DFT results

Compound & Symmetry & Case & Theory & Remark & E_vac − E_CBM [eV] \\
\hline
GaAl2As3 & P3m1 & (11-20) face, d_slab = 4.0 Å & PBEsol & - & 3.79 \\
YAlO3 & - & film, in (010) orientation,, approximately 11 Å thick, indexed in the unit cell of the ordered structure & HISS & - & 1.73 \\
NaCl-type BaPo & - & (110) face, d_slab = 5.0 Å & SCAN+rVV10 & - & 2.12 \\
MnGa2O4 & C2/m & (010) face, d_slab = 6.0 Å & HSE06 & not the ground state & 3.25 \\
Sc2CoAs & Amm2 & (110) face, d_slab = 7.8 Å & r2SCAN & - & 3.70 \\
TiMo2S5Se & Cm & two-dimensional (2D) nanosheet, 1 ML & HISS & doubtful: this k-mesh is coarse for a metal & 5.85 \\
ZrSnSe4 & P2/c & sheet, 1 layer & r2SCAN+D3(BJ) & - & 5.54 \\
TaOsSb & - & film, in (110) orientation,, approximately 13 Å thick, indexed in the unit cell of the ordered structure & MGGAC & - & 4.34 \\